Calculated properties

perovskite-type SrZrO$_{3}$ in which barium replaces 2 of the strontium atoms in 8 formula units, 1 SQS cell, unstressed, sp. gr. P21/m, a$_{pc}$ ≤ b$_{pc}$ ≤ c$_{pc}$, monodomain, 0 K, const. strain; LDA (remark: not checked against measurements); effective k value along b over ±1 MV/cm 38.3; change in polarization along b on applying 1 MV/cm 3.30 μC cm⁻²; energy storage density at 1 MV/cm along b 1.65 J/cm³
half-Heusler MgPdSb, r2SCAN-optimized geometry; r2SCAN; average Fermi velocity 9.18 ×10⁵ m/s
amorphous InZnO_x (In/Zn = 1/3), In atom (bonded to 5 O; 3.28 Å from the defect) at an O vacancy holding one H (charge +1; as H on metal; the missing O was bonded to 3 In and 1 Zn; nearest metals Zn at 2.0 Å, In at 2.1 Å, In at 2.2 Å, In at 2.7 Å and Zn at 2.8 Å); LAK on r2SCAN geometries (remark: such values missed their lab check, which had only other elements; a learned potential made the glass); ¹¹⁵In C_Q 203 MHz
Si(100)-(2×1) slab fully Cl-capped at the dimers, one Cl per dimer atom, etch step (*Si)2SiCl2 + HCl(g) → (*Si)SiCl3 + *SiH (HCl breaking the Si-Si back bond; once the site has reacted with 1 Cl2), cell area 1.18 nm²; transition-state theory on rev-vdW-DF2//r2SCAN+rVV10 (remark: r2SCAN+rVV10 missed its lab check on barriers; includes the strain of a crowded layer); log10(rate/s⁻¹) per free site, from the gas at 1 Torr and 25 °C -19.3; log10(rate/s⁻¹) per free site, from the gas at 1 Torr and 250 °C -10.0; log10(rate/s⁻¹) per free site, from the gas at 1 Torr and 600 °C -4.9; log10 of the surface reaction rate constant in s⁻¹ at 25 °C, from the adsorbed state -12.9; log10 of the surface reaction rate constant in s⁻¹ at 250 °C, from the adsorbed state -2.8
La-doped wurtzite Al$_{0.83}$Sc$_{0.17}$N with La on 2.08% of cation sites, zero stress, one Al$_{39}$Sc$_{8}$LaN$_{48}$ SQS supercell, best unconstrained minimum-energy path found for switching 48 f.u.; HSE06 on r2SCAN+rVV10 geometries; calculated VBM–CBM gap (at the transition state) 4.36 eV
single Au adatom on free-standing pristine monolayer 1H-MoS$_{2}$ under 4% biaxial tensile strain; HSE06+rVV10 on r2SCAN+rVV10 geometries (remark: not checked against measurements); penetration barrier through the sheet from the landing site 2.31 eV
one absorbed water molecule (undissociated or split into a hydroxyl pair) in an amorphous oxide with cation ratio In:Ga:Zn = 2:1:3, at a site beside a void where it rests at charge 0 as two hydroxyls, with O bonded to Zn at 2.01 Å, In at 2.18 Å, In at 2.30 Å, and O bonded to Zn at 1.92 Å, In at 2.13 Å, Fermi level at the conduction band minimum, against water vapour; DD-PBE0 (remark: a learned potential made the glass; not checked against measurements, and a related check on crystals missed; without dispersion; one site in one model); E$_{form}$, charge state 0 -0.85 eV
Ge(001)-(2×1), bare except at the reaction site, reaction SiH2* → SiH* + H* (decomposition of an adsorbed fragment; the group's H moves to a surface Ge atom that is two bonds from its site) bridging the two atoms of one dimer (Ge and Ge), surface supercell of 2.56 nm²; RPBE//r2SCAN+rVV10 (remark: r2SCAN+rVV10 missed its lab check on barriers); activation energy 1.27 eV; reverse barrier height E$_{b}$,rev 0.94 eV
amorphous In-Ga-Zn-O (In:Ga:Zn = 1:3:2), O atom (neighbours Ga at 1.84 Å (which has 3 O), Zn at 2.15 Å (4 O), In at 2.40 Å (6 O), In at 2.44 Å (6 O); 2.35 Å from the defect) at an O vacancy (charge +1; the missing O was bonded to 1 In and 3 Ga; nearest metals Ga at 1.6 Å, Ga at 1.8 Å, Ga at 2.3 Å, In at 2.4 Å and Ga at 3.2 Å); r2SCAN (remark: a learned potential made the glass; this form is never the stable one in HSE06); N$_{s}$↑ − N$_{s}$↓ in the atom's PAW sphere 0.005 electrons; p contribution to the atom's net spin in its projector augmented-wave (PAW) sphere 0.081 electrons
shorted SrMoO$_{3}$(001)/KNbO$_{3}$(001)/SrMoO$_{3}$(001) MFM stack (tetragonal P4mm ferroelectric, MoO$_{2}$ electrode termination), thickness 17 cation planes, terminated by KO, SrMoO$_{3}$ in the cubic perovskite structure strained to match the ferroelectric, abrupt junctions, single-domain state; PBEsol on r2SCAN+rVV10 geometries (remark: not checked against measurements; sensitive to the k-mesh; carriers spilled into the film in r2SCAN+rVV10, so barriers and fields reflect a pinned band edge, not the interface); internal electric field along the film normal (positive along the polarization) -1.3 MV/cm
bilayer WSe$_{2}$ (bottom)/WSSe (top, Se-W-S going up) with stacking sequence AbA CaC, anion positions in capital letters, lowest plane first, strained to remove the lattice mismatch; r2SCAN+rVV10 (remark: not checked against measurements); valence-band maximum (VBM) at Γ vs. vacuum above the slab -5.825 eV; fraction of the VBM state localized on layer 1 from the bottom 22 %; fraction of the VBM state localized on layer 2 from the bottom 78 %; E$_{CBM}$(K) − E$_{vac}$ (top side) -4.345 eV; CBM weight on layer 1 from the bottom 0.00 %; CBM weight on layer 2 from the bottom 100 %
isolated Rh adatom on Ru(0001) at an A step (square microfacet); transition-state theory on r2SCAN+rVV10 with PBEsol's prefactor (remark: this method missed its lab check on barriers; the slab's magnetism may be an artefact; the prefactor is assumed, and may be tenfold off); per-path rate constant for interlayer exchange down the step at 25 °C 43 s⁻¹; per-path rate constant for interlayer exchange down the step at 100 °C 6700 s⁻¹; per-path rate constant for interlayer exchange down the step at 250 °C 2.1e+06 s⁻¹; per-path rate constant for interlayer exchange down the step at 400 °C 5.1e+07 s⁻¹
cluster of 5 In atoms on the bare (0001) surface of α-Al$_{2}$O$_{3}$, energetically best mounded or standing shape; r2SCAN+rVV10; shortest In-In bond length in the cluster 2.97 angstrom; nearest-neighbor distance to a surface O atom 2.28 angstrom; Bader net charge on the supported cluster (positive = electron-deficient) 1.05 e; total Hirshfeld spin moment of the cluster 0.6 μB; adhesion energy relative to the free cluster frozen in its supported geometry (positive = bound) 4.22 eV
amorphous In-Ga-Zn-O (In:Ga:Zn = 1:4:1), Ga atom (bonded to 4 O; 3.90 Å from the defect) (the lower in coupling of 2 such) at an O vacancy holding one H (charge -1; as H on metal; the missing O was bonded to 3 Ga; nearest metals Ga at 1.5 Å, Ga at 1.6 Å, Ga at 2.1 Å, Ga at 2.7 Å and Ga at 3.4 Å); LAK on r2SCAN geometries (remark: such values missed their lab check; a learned potential made the glass; metals trap two of the electrons, and in HSE06 such forms are almost never as stable as charge +1); ⁷¹Ga C_Q 17.0 MHz
cubic ZnSe, beryllium at the zinc position (Be$_{\mathrm{Zn}}$), charge-neutral; HSE06 (partly with r2SCAN force constants) + T-matrix and Boltzmann transport (remark: the same calculation in r2SCAN missed its lab check; a lower structure may have been missed; this charge state may not be the stable one); defect density required to reduce the lattice thermal conductivity by 10% at room temperature 5.8e+19 cm^-3
clean Ag(111), etch step XeF2(g) → F (on 3 Ag) + XeF (on 2 Ag) (XeF2 breaking its Xe-F bond), cell area 1.15 nm²; r2SCAN+rVV10 (remark: not checked against measurements; no saddle was found); E$_{TS}$ − E$_{IS}$ 0.00 eV